Computed values

With r2SCAN, we obtain for the (101) surface of EuHfS3 (space group Pnma) a r2SCAN molecular adsorption energy of NH3 of -1.16 eV.
With r2SCAN, we obtain for a V_Cd^{0} center in orthorhombic CdAl2SiP4 (space group Pmn21) a vacancy-induced Δμ_tot of 2 μ_B.
With r2SCAN, we obtain for the (110) surface plane of triclinic Lu7AgGe4O20 (space group P1) a specific surface energy of 1.01 J/m².
With HSE06, we obtain for orthorhombic Al7CrTa16O48 (space group Cmmm) a calculated band-gap energy of 1.05 eV.
With r2SCAN, we obtain for monoclinic LaBO3 (space group P21/m) a formation energy per atom of -3.23 eV/atom.
Calculations on SnGe2Si (space group I-42d) (temperature: 300, doping: 20) with r2SCAN's bands with HSE06's correction to the gap (with spin-orbit coupling) yield a calculated Eg with SOC (negative values indicate band overlap) of 0.88 eV.
With r2SCAN+rVV10, we obtain for the (211) surface of BaSrPdTiO6 (space group F-43m) (remark: may be polar) a specific surface energy of 1.61 J/m².
Calculations on monoclinic La2NiCl4 (space group P21/m) with r2SCAN+rVV10 yield a net spin moment of 0.00 μB per atom.